First-principles data

Calculations on cubic Sr3GeO5 (space group P-43m) with DFT-r2SCAN yield a largest longitudinal e of 0.85 C/m², a largest longitudinal d of 8.7 pC/N, a largest shear d of 15.2 pC/N, a size of hydrostatic d of 0.0 pC/N, a largest longitudinal g of 84.0 mV m/N and a largest thickness coupling k2 of 4.7 %.
With DFT-r2SCAN, we obtain for tetragonal tantalum oxynitride (TaON) (space group I41md) a largest longitudinal e of 2.18 C/m², a largest longitudinal d of 14.0 pC/N, a largest shear d of 33.1 pC/N, a size of hydrostatic d of 6.4 pC/N, a largest longitudinal g of 44.3 mV m/N and a largest thickness coupling k2 of 5.8 %.
Calculations on monoclinic AlInTe3 (space group Cc) with r2SCAN+rVV10 and r2SCAN yield a largest longitudinal e of 0.21 C/m², a largest longitudinal d of 4.8 pC/N, a largest shear d of 9.3 pC/N, a size of hydrostatic d of 2.7 pC/N, a largest longitudinal g of 50.6 mV m/N and a largest thickness coupling k2 of 0.9 %.
With r2SCAN+rVV10 and r2SCAN, we obtain for HgCdS2 (space group I-42d) a largest longitudinal e of 0.59 C/m², a largest longitudinal d of 13.3 pC/N, a largest shear d of 25.0 pC/N, a size of hydrostatic d of 0.0 pC/N, a largest longitudinal g of 96.3 mV m/N and a largest thickness coupling k2 of 2.9 %.
With DFT-r2SCAN, we obtain for monoclinic lanthanum dititanate (La2Ti2O7) (space group P21) a largest longitudinal e of 4.24 C/m², a largest longitudinal d of 21.7 pC/N, a largest shear d of 21.3 pC/N, a size of hydrostatic d of 12.3 pC/N, a largest longitudinal g of 39.7 mV m/N and a largest thickness coupling k2 of 14.3 %.
Calculations on AgInAl4Se8 (space group C2) with r2SCAN+rVV10 and r2SCAN yield a largest longitudinal e of 0.22 C/m², a largest longitudinal d of 4.0 pC/N, a largest shear d of 7.8 pC/N, a size of hydrostatic d of 0.5 pC/N, a largest longitudinal g of 50.0 mV m/N and a largest thickness coupling k2 of 0.7 %.
With r2SCAN+rVV10 and r2SCAN, we obtain for BaAg2SnSe3S (space group P1) a largest longitudinal e of 0.24 C/m², a largest longitudinal d of 7.7 pC/N, a largest shear d of 13.1 pC/N, a size of hydrostatic d of 2.5 pC/N, a largest longitudinal g of 70.0 mV m/N and a largest thickness coupling k2 of 1.0 %.
With r2SCAN+rVV10 and r2SCAN, we obtain for monoclinic copper aluminum ditelluride (CuAlTe2) (space group Pm) a largest longitudinal e of 0.19 C/m², a size of hydrostatic d of 0.8 pC/N and a largest thickness coupling k2 of 0.7 %.
With DFT-r2SCAN, we obtain for Ge3N4 (space group P31c) a largest longitudinal e of 0.16 C/m², a largest longitudinal d of 0.5 pC/N, a largest shear d of 0.8 pC/N, a size of hydrostatic d of 0.3 pC/N, a largest longitudinal g of 6.3 mV m/N and a largest thickness coupling k2 of 0.1 %.
With DFT-r2SCAN, we obtain for chalcopyrite CuBS2 a largest longitudinal e of 0.10 C/m², a largest longitudinal d of 0.5 pC/N, a largest shear d of 2.0 pC/N, a size of hydrostatic d of 0.0 pC/N, a largest longitudinal g of 6.7 mV m/N and a largest thickness coupling k2 of 0.1 %.
With DFT-r2SCAN, we obtain for tetragonal AgGeBO4 (space group I-4) a largest longitudinal e of 0.17 C/m², a largest longitudinal d of 1.9 pC/N, a largest shear d of 10.0 pC/N, a size of hydrostatic d of 0.0 pC/N, a largest longitudinal g of 27.8 mV m/N and a largest thickness coupling k2 of 0.3 %.
With DFT-r2SCAN, we obtain for hexagonal Y6Ca2BaO12 (space group P-6) a largest longitudinal e of 0.23 C/m², a largest longitudinal d of 1.7 pC/N, a largest shear d of 3.5 pC/N, a size of hydrostatic d of 0.0 pC/N, a largest longitudinal g of 9.1 mV m/N and a largest thickness coupling k2 of 0.1 %.
Calculations on tetragonal VMnMgF6 (space group P42nm) with r2SCAN+U and HSE06 yield a largest longitudinal e of 0.08 C/m², a largest longitudinal d of 0.8 pC/N, a largest shear d of 1.1 pC/N, a size of hydrostatic d of 0.1 pC/N, a largest longitudinal g of 18.1 mV m/N and a largest thickness coupling k2 of 0.1 %.
Calculations on triclinic In2ZnSe2S2 (space group P1) with r2SCAN+rVV10 and r2SCAN yield a largest longitudinal e of 0.32 C/m², a largest longitudinal d of 5.5 pC/N, a largest shear d of 9.8 pC/N, a size of hydrostatic d of 0.3 pC/N, a largest longitudinal g of 63.6 mV m/N and a largest thickness coupling k2 of 1.5 %.
Calculations on monoclinic Ag2Y2Se3S (space group Cm) with DFT-r2SCAN yield a largest longitudinal e of 0.17 C/m², a largest longitudinal d of 2.1 pC/N, a largest shear d of 9.3 pC/N, a size of hydrostatic d of 0.5 pC/N, a largest longitudinal g of 13.8 mV m/N and a largest thickness coupling k2 of 0.2 %.
With DFT-r2SCAN, we obtain for rhombohedral KZn2BO3Br2 (space group R32) a largest longitudinal e of 0.12 C/m², a largest longitudinal d of 2.5 pC/N, a largest shear d of 5.8 pC/N, a size of hydrostatic d of 0.0 pC/N, a largest longitudinal g of 62.7 mV m/N and a largest thickness coupling k2 of 0.4 %.